formula & space group & system & functional & average volume per atom [Å3/atom] \\
\hline
titanium gallium arsenide (TiGaAs) & P4/nmm & - & DFT-r2SCAN & 17 \\
Rb2HfBr4I2 & C2/m & -2.4% uniaxial strain along [010] & PET-OMat-S (machine-learned potential) & 41 \\
GeBiSe3 & P-31m & - & MACE-MPA-0+D3(BJ) (machine-learned potential) & 27 \\
silver zinc indium selenide (AgZn$_2$InSe$_4$) & I-42m & (001) plane strained biaxially by -3% & PET-OMat-S+D3(BJ) (machine-learned potential) & 25 \\